| Formula | Space group | System | Method | Remark | Result | measured |
|---|---|---|---|---|---|---|
| CoPdNi2 | R3m | -1.2% biaxial strain in the (0001) plane | EAM (force field) | - | energy relative to the unstrained cell 3.446 meV/atom; mean in-plane stress, positive in tension -3.967 GPa | - |
| CaLa2Mg | P4/mmm | - | mBEEF | - | density of states within about 0.2 eV of the Fermi level 0.818 states/eV per atom; mean Fermi velocity 2.355 10⁵ m/s | - |
| orthorhombic Ge3SeTe2 | Immm | - | HSE06 | - | computed band gap 0.41 eV | - |
| CrB-type NbB | Cmcm | - | r2SCAN | - | lowest optical phonon at the zone centre (negative if imaginary) 221.0 cm⁻¹ | - |
| cubic GaCu3 | Fm-3m | - | HSE06 | without LO-TO splitting | top optical phonon 205 cm-1 | - |
| trigonal Hg5Mg3S5Te3 | P3m1 | - | PET-OMat-S (machine-learned potential) | - | energy of formation -0.50 eV/atom | - |
| CuAu-ordered InAgSe2 | - | - | r2SCAN | - | energy of formation -0.52 eV/atom | InAgSe2 (I-42d): formation enthalpy -241.8 kJ/mol |
| tetragonal Zr2N | P4_2/mnm | cell parameters taken from Ti2N | SG4 | - | density of states within about 0.2 eV of the Fermi level 0.512 states/eV per atom | - |
| tetragonal CuMo2Ti3 | P4/mmm | - | PBEsol | - | energy of formation -0.11 eV/atom | - |
| orthorhombic Ni4CoMn | Pmm2 | - | r2SCAN | doubtful: two programs disagree under PBEsol | net moment 1.40 μB/atom | - |
| cubic Te | Pm-3m | - | LDA | - | computed band gap 0.00 eV | Te (P3121): band gap 0.33 eV (0 K) |
| rhombohedral GaNi3CuZr | R3m | - | HSE06 | doubtful: the cell and its end members may not have kept one structure | energy of mixing from ZrNi4Ga and ZrCu4Ga in the F-43m structure -15.56 meV/atom | - |
| tetragonal Cr5S4 | I4/m | - | PET-OMat-S (machine-learned potential) | not the ground state | shear modulus (Hill average) 80.67 GPa; Young's modulus (Hill average) 170.4 GPa; elastic constant C11 153.5 GPa; elastic constant C12 30.87 GPa; elastic constant C13 15.40 GPa; elastic constant C33 146.5 GPa | - |
| triclinic GaAlIn2Se4 | P1 | - | LDA | - | computed smallest direct gap 0.649 eV | - |
| Cd2BeSeTe2 | P3m1 | - | PBEsol | - | hole mass (harmonic mean over directions) 0.213 m_e; shear modulus (Hill average) 18.07 GPa; Young's modulus (Hill average) 48.25 GPa; elastic constant C11 72.42 GPa; elastic constant C12 32.89 GPa | - |
| AsTe2 | C2/m | - | r2SCAN+D3(BJ) | - | volume 30.9 Å³/atom | - |